Computed values

| Crystal | Symmetry | Method | Density of states within about 0.2 eV of the Fermi level [states/eV per atom] |
|---|---|---|---|
| CaRuIrSi₂ | I4̄m2 | v2-sregTM | 0.484 |